Simulation summary

## fluorinated m-HfO2(001), 7.6 F nm⁻² in bridging sites, recoil ejection of Hf from the surface, kick 50° from the outward normal at a random open azimuth to the Hf atom, which has 4 Hf-O and 2 Hf-F bonds to the surface and lies 1.13 Å below the highest atom, 1.06 nm² cell at 0 K, one trajectory after a recoil of 36.23 eV, the departing fragment being the kicked atoms with any ligands that hung on them, less any that have broken away
r²SCAN molecular dynamics results
remark: may be off, as the trajectory didn't conserve energy well
perpendicular kinetic energy of the ejecting fragment, t = 13.06 fs: 14.46 eV
perpendicular kinetic energy of the ejecting fragment, t = 25.58 fs: 13.94 eV
perpendicular kinetic energy of the ejecting fragment, t = 39.04 fs: 11.70 eV
perpendicular kinetic energy of the ejecting fragment, t = 53.55 fs: 9.70 eV
perpendicular kinetic energy of the ejecting fragment, t = 71.32 fs: 6.31 eV
perpendicular kinetic energy of the ejecting fragment, t = 92.56 fs: 3.88 eV